DFT results

transition-state theory on r2SCAN+rVV10 run on amorphous Si3N4, surface groups: 4.3 NH2/nm² + 4.3 NH/nm², reaction [C2H2N3]* + Ru(EtCp)2 → EtCp* + [C2H2N3]Ru(EtCp) (Ru(EtCp)2 = bis(ethylcyclopentadienyl)ruthenium) at a full inhibitor layer of 1,2,4-triazole (bound by triazole + NH2* → C2H2N3* + NH3; 3.4 per nm²), less one molecule per cell,, 1.16 nm² surface unit cell, gas-phase pressure of 10 Pa (remark: not checked against measurements; from a constrained structure, not a true saddle; its edge-sharing tetrahedra may be unusually reactive; one patch of a glass that a learned potential made; the slab has a lower form; with estimated vibrations) finished: log10 of the attempt frequency for reaction from the adsorbed state in s⁻¹ at 250 °C = 12.9, lg(k/s⁻¹) for the reaction starting from the adsorbed state, 250 °C = -41.2
ωB97M-V//ωB97X-D3(BJ) run on gas-phase dissociative electron attachment e⁻ + ReO(OMe) → Re(OMe) + O⁻ (remark: not checked against measurements) finished: thermochemical threshold E_th(0 K) = 5.43 eV
r2SCAN + harmonic transition-state theory run on a Si dangling bond (backed by one Ge, one O and one Si) near the interface of HfO2/SiO2 on Si0.5Ge0.5(001) strained to Si, 0.7 Å into the Si0.5Ge0.5 from interface 1, the upper (001) face of Si0.5Ge0.5 against SiO2, total charge 0, reaction: Si• + H2O → Si-OH + H (remark: one path at one site in one model; the released atom ends up bonded, not free; the products have a lower arrangement; only H's modes are counted, with one too many at the saddle; no tunnelling; not checked against measurements) finished: kinetic isotope effect on the reverse rate constant, k_H/k_D, at 125 °C = 0.3, kinetic isotope effect on the reverse rate constant, k_H/k_D, at 400 °C = 0.6
r2SCAN+rVV10 run on a-MgAl2O4, reaction Al-O + H2O → Al-OH + H-O of one molecule with one Al-O bond, at one 1.84 Å bond picked for a low transition state, with the attacked Al bonded to 5 O, and the leaving O to 2 Al and 1 Mg at angles of 94° and 141° to the bond, before the molecule comes (remark: a learned potential made the glass) finished: Bader charge on the attacked Al atom = 2.49 e, partial charge (Bader) on the leaving O = -1.64 e
HSE06 on r2SCAN+rVV10 geometries run on unsupported MgO(100) film (NaCl structure, Fm-3m, 4 cation layers), clean surface (remark: this method missed its lab check; the k-mesh can miss a band edge) finished: ionisation potential from the bulk valence band maximum averaged over the two faces = 6.06 eV
LAK on r2SCAN geometries run on amorphous Ga2O3, Ga atom (bonded to 4 O; 2.46 Å from the defect) at interstitial H (charge -1; as H on metal; nearest metals Ga at 1.6 Å, Ga at 2.2 Å, Ga at 2.5 Å, Ga at 2.6 Å and Ga at 3.2 Å) (remark: such values missed their lab check; a learned potential made the glass; usually not the lowest form at this charge; includes a lasting rearrangement of the glass) finished: ⁷¹Ga QCC (C_Q) = 23.5 MHz
HSE06 on r2SCAN+rVV10 geometries run on 2H-MoSe2 (P63/mmc) with Cl on 6.25% of the Se sites (2.0×10²¹ cm⁻³), bulk layered crystal, periodic array of neutral dopants, at the undoped r2SCAN+rVV10 lattice, no spin-orbit coupling (remark: not checked against measurements; its carriers are neither clearly free nor bound) finished: theoretical mean energy of the majority-spin in-gap impurity band above the valence band maximum = 1.01 eV, theoretical low-energy edge of the spin-majority impurity band (IB) in the forbidden gap, measured from the VB top = 0.58 eV, theoretical top of the majority-spin in-gap impurity band relative to the VBM = 1.59 eV, in-gap impurity band filling (majority spin) = 89 %, weight of the majority-spin in-gap impurity states on the Cl site = 6 %, fraction of the majority-spin in-gap impurity band localized on the nearest neighbors of Cl = 82 %
RPBE//r2SCAN+rVV10 run on clean (111) facet of Cu, reaction Ru(EtCp)(dmpd) → C14H19Ru* + H* (by C-H scission; Ru(EtCp)(dmpd) = (2,4-dimethylpentadienyl)(ethylcyclopentadienyl)ruthenium), 0.88 nm² periodic slab model (remark: r2SCAN+rVV10 missed its lab check on barriers; crowded by its periodic images) finished: activation energy E_a referenced to the adsorbed state = 1.82 eV, ΔE_TS (vs. separated reactants) = 2.34 eV
r2SCAN+rVV10 run on fluorinated α-Al2O3(0001), with 15.3 bridging F per nm², etch step *AlF3 + HCl(g) → *AlF3-Cl + H (on 1 O) (HCl splitting its H-Cl bond), in-plane supercell area: 1.37 nm2 finished: r(Al-Cl) at the TS, bond formed = 2.38 Å, r(Cl-H) at the TS, bond broken = 1.77 Å, ν_imag of the transition state (lower bound) = 1302 cm^-1
RPBE ΔSCF on r2SCAN+rVV10 geometries run on Ru(0001), with a quarter layer of O in hcp hollows (2×2), Cl atom (in Cl2Si; bonded to Si, and to Ru of the surface) of reacted SiHCl3 (split into Cl2Si (on O and Ru), H (on Ru) and Cl (on Ru)), coverage 0.99 per nm² (remark: not checked against measurements; other products may be lower) finished: Cl 2p3/2 XPS chemical shift referenced to Cl bonded to Si in the free SiHCl3 molecule after addition of the adsorbate-free surface's work function = -2.63 eV
r2SCAN+rVV10 run on pristine RuAl(110), surface Ru atom (bonded to 6 Al and 4 Ru, and to S of the adsorbate; 0.1 Å above the adsorbate-free surface's top heavy atom; one of 2 alike) beside intact adsorbed H2S, surface coverage 1.00 nm⁻² (remark: at best metastable, as a reacted form is lower) finished: shortest Ru–Al bond length = 2.58 Å, maximum Ru–Al bond length = 2.70 Å, lower end of the Ru–Ru bond-length range = 2.92 Å, largest bonded Ru–Ru distance = 3.07 Å, surface–adsorbate Ru–S bond length = 2.31 Å
r2SCAN+rVV10 + harmonic transition-state theory on rescaled r2SCAN geometries and vibrations run on Ti (titanium) [P63/mmc], diffusion of interstitial F, along the fastest axis, almost isotropic, HF and H2 partial pressures of 1 bar each, dilute-solution approximation, compound formation neglected (remark: not checked against measurements; beyond the dilute limit, so only a formal value) finished: common logarithm of the permeability coefficient in atoms per metre per second at 100 °C = 14.4, common logarithm of the permeability coefficient in atoms per metre per second at 400 °C = 16.1, common logarithm of the permeability coefficient in atoms per metre per second at 800 °C = 17.1